{"compound": "cation-codoped polar orthorhombic HfO₂ containing Si (6.25% of cation sites) and Sn (6.25% of cation sites)", "system": "0 GPa, one Hf₂₈Si₂Sn₂O₆₄ quasirandom supercell, spatially uniform +P to −P switching, tetragonal pathway", "method": "r²SCAN+rVV10", "remark": "not checked against measurements; the polar phase is strongly distorted; the tetragonal structure is distorted", "total energy change on polarization reversal with the dopant configuration frozen [meV per formula unit]": 13.6, "half of the polarisation reversal 2P_s along the c-axis [μC/cm2]": 33.6}
{"compound": "BAs", "space_group": "F-43m", "system": "in shear on (110) along [1-10], other stresses relaxed", "method": "DFT (PBEsol)", "shear component of the Cauchy stress at an imposed shear strain of 42% [GPa]": 21.9, "shear component of the Cauchy stress at an imposed shear strain of 45.5% [GPa]": 21.4}
{"compound": "CH₃CH₂OH(ads) → CH₃CH₂O(ads) + H(ads) on Mo(110) at a C₆H₆ precoverage of 1.7 nm⁻²", "system": "cell cross-section 1.75 nm^2", "method": "rev-vdW-DF2", "remark": "not checked against measurements", "ΔrE for separately adsorbed species [eV]": -1.68}
{"compound": "Hf(NMe2)4 adsorbed on Pt(111), with a quarter layer of O in fcc hollows (2×2)", "system": "coverage 0.94 per nm², reacted: split into HfC8H23N4 (on O and Pt) and H (on Pt), 2 C-H bonds opened and 1 N-H bond formed", "method": "r²SCAN+rVV10", "remark": "not checked against measurements; other products may be lower", "reaction energy for chemisorption from the gas, with reaction at the surface (negative = exothermic) [eV]": -3.95}
{"compound": "non-crystalline InGaZnO₄ with OH, rearranged, then with 1.7 fluorine per nm² replacing OH", "system": "recoil ejection of F from the surface, 5.819 eV primary knock-on atom F, 0.55 Å deeper than the outermost atom, 1 F–In bond to the slab, directed along the normal toward vacuum, 1.16 nm² cell, 0 K, one simulation", "method": "r²SCAN molecular dynamics", "remark": "the fragment may still share charge with the slab where its flight was stopped; a learned potential made the glass", "peak magnitude of the restoring force acting on the F recoil [eV/Å]": 2.23, "vertical rise Δz of F at maximum force [Å]": 0.63, "ejection angle from the surface normal as the F clears the surface [°]": 22, "lateral kinetic energy of the F atom as it clears the surface [eV]": 0.24, "lattice kinetic energy as the departing F atom clears the slab [eV]": 0.19, "Δr_max of the slab atoms as the ejected F comes clear [Å]": 0.93}
{"compound": "clean MgO(100)", "system": "ordered monolayer of the phosphonic acid C4H11O3P (R-PO(OH)2 → RPO3H* + H*, R = butyl, H* on a surface anion), areal density 4.55 nm⁻², 2-molecule supercell", "method": "optB88-vdW on rev-vdW-DF2 geometries", "remark": "not checked against measurements; protons moved, so the layer isn't quite the equation's product; the molecules pull a cation off the surface, and may etch it", "energy change per molecule on reaction of the gas with the uncoated surface (negative if energy is released) [eV]": -3.12}
{"compound": "ZrF* on Al-terminated D0₂₃ (tI16) ZrAl₃(110)", "method": "rev-vdW-DF2", "remark": "this method missed its lab check", "E_f [reference phases: Zr(s), HF(g), H₂(g)] [eV]": -2.05}
{"compound": "amorphous In-Ga-Zn oxide (In:Ga:Zn = 2:3:1)", "system": "O atom (bonded to 1 In and 2 Ga; to 2 In and 2 Ga without the defect; 2.33 Å from the defect) at an O vacancy holding one H (charge -1; as H on metal; the missing O was bonded to 2 In and 2 Ga; nearest metals Ga at 1.8 Å, In at 2.4 Å, Ga at 2.5 Å, In at 3.1 Å and In at 3.3 Å)", "method": "LAK on r²SCAN geometries", "remark": "such values missed their lab check; a learned potential made the glass; it may ionize in a larger cell; metals trap two of the electrons, and in HSE06 such forms are almost never as stable as charge +1", "electric quadrupole coupling constant C_Q of the O-17 nucleus [MHz]": 4.62}
{"compound": "H_O (one H in an O vacancy) in amorphous In₂O₃, modelled in 150-atom cells", "system": "averaged over sites", "method": "HISS + transition-state theory with r²SCAN prefactors", "remark": "a learned potential made the glass; not checked against measurements; only 5 of 12 sites gave a value; in r2SCAN it would probably ionise first at some sites", "base-10 logarithm of the transition-state-theory rate (per second) for metal-bound H to hydroxyl conversion over the lowest barrier, q = +1, 100 °C": -3.4, "base-10 logarithm of the transition-state-theory rate (per second) for metal-bound H to hydroxyl conversion over the lowest barrier, q = +1, 250 °C": 1.4, "base-10 logarithm of the transition-state-theory rate (per second) for metal-bound H to hydroxyl conversion over the lowest barrier, q = +1, 400 °C": 4.1}
{"compound": "slab model of the antipolar orthorhombic Pbca Hf₀.₅Zr₀.₅O₂ (210) surface (free-standing, 8 cation layers)", "system": "cations ordered in alternating Hf and Zr planes, 3 H₂O added to each face of the 73 Å² surface cell, Miller indices for a 10.0 × 5.2 × 5.1 Å cell", "method": "r²SCAN+rVV10", "remark": "not checked against measurements; sensitive to the arrangement of H", "interlayer spacing between cation layers 7 and 8 (numbered from the surface with the higher vacuum level) [Å]": 1.515}
{"compound": "As vacancy complexed with H near the interface of coherently strained In₀.₅Ga₀.₅As on InP(001)", "system": "in the In₀.₅Ga₀.₅As, 0.8 Å away from interface 1", "method": "hybrid DFT (HSE06)", "remark": "one site in one model; its depth differs with its charge", "net spin magnetic moment in charge state +2 [μ_B]": 0.00, "H–In bond length, the shortest bond of the H atom, in charge state +2 [Å]": 2.041, "intrinsic atomic orbital (IAO) partial charge of H in charge state +2 [e]": -0.17}
{"compound": "hydroxyl-covered monoclinic ZrO₂(-111) with a bridging OH density of 4.5 × 10¹⁴ cm⁻²", "system": "surface Zr atom (bonded to 6 O, and to N of the adsorbate; 1.6 Å below the adsorbate-free surface's top heavy atom) beside intact adsorbed SiH2(NHtBu)2, θ = 0.75 nm⁻²", "method": "HSE06 ΔSCF on r²SCAN+rVV10 geometries", "remark": "its lab check passed, but had no case like this; a bond of the surface opens; less sure for a transition metal in a compound", "Zr 3d5/2 relative binding energy (substrate line set to zero) [eV]": -0.19}